At the the study of doping limits (r2SCAN, against HSE06's band edges) level, half-Heusler LiZnP shows a n-type doping limit below the conduction-band bottom of 0.66 eV, a p-type doping limit above the valence-band top of -0.29 eV and a lower doping limit of -0.29 eV.
At the r2SCAN+rVV10 level, ilmenite-type MgGeO$_{3}$ shows an energy of formation of -2.41 eV per atom. Measurements on MgGeO3 (phase not stated) find a formation enthalpy of -1208.3 kJ/mol (298 K).
At the DFT-r2SCAN level, Zr$_{5}$Zn$_{39}$ (C2/m) shows a density of 7.56 g/cm³, an energy above competing phases of -6 meV/atom, a cohesive energy of 2.15 eV/atom and a states at Fermi level of 0.28 per eV per atom.
At the G0W0 with spin-orbit coupling level, BaSr15Nb8O24N8 (Cm) shows a calculated band gap of 1.76 eV.
At the DFT-r2SCAN level, PbVTeO6 (P-31c) shows a density of 6.43 g/cm³, an energy above competing phases of 27 meV/atom and a cohesive energy of 4.68 eV/atom.
At the r2SCAN+rVV10 level, Tl$_{16}$Hg$_{7}$RuTe$_{16}$ (P1) shows a density of 8.53 g/cm³, an energy above competing phases of 93 meV/atom and a cohesive energy of 2.44 eV/atom.
According to DFT-HSE06, Cs$_{2}$TeO$_{2}$F$_{4}$ (I4/mmm) has a calculated band gap of 5.29 eV.
According to DFT-r2SCAN, alpha-GeTe has an electronic permittivity by r2SCAN of 36.93. As measured, it has an electronic permittivity of 35 (2e+20 carriers per cm³, p-type).
At the DFT-r2SCAN level, Fe$_{2}$Co$_{5}$Ni$_{5}$ (P4/mmm) shows a density of 8.93 g/cm³, an energy above competing phases of 49 meV/atom, a cohesive energy of 4.73 eV/atom and a states at Fermi level of 0.63 per eV per atom.
According to DFT-r2SCAN, LiRh$_{2}$Bi (Fm-3m) has a surface energy of the lowest termination of the easiest face of 0.49 J/m² and a work function of the lowest termination of the easiest face of 3.35 eV.
According to DFT-r2SCAN, the ZnIn$_{2}$O$_{4}$(001) surface (P4$_{1}$22) has a surface energy of 1.32 J/m².
At the DFT-r2SCAN level, wurtzite-derived Zn$_{2}$PN$_{3}$ shows a density of 5.40 g/cm³, an energy above competing phases of -202 meV/atom and a cohesive energy of 4.00 eV/atom.
According to DFT-r2SCAN, NaGeN (P6$_{3}$mc) has a density of 4.30 g/cm³, an energy above competing phases of 61 meV/atom and a cohesive energy of 3.48 eV/atom.
At the r2SCAN+D4 level, 2H-WS$_{2}$ shows a density of 7.53 g/cm³ and an energy above competing phases of -921 meV/atom. As measured, it has a density of 7.6 g/cm³ (hexagonal, 298 K).
At the r2SCAN+rVV10 level, NbAgRb₂Se₄ (Fddd, No. 70) shows a shear modulus of 9 GPa and a Young's modulus of 23 GPa.
At the DFT-r2SCAN level, a neutral O monovacancy in La$_{5}$Sn$_{2}$O$_{12}$ (C2/m) shows a change of the net moment by a vacancy of -2.59 μB.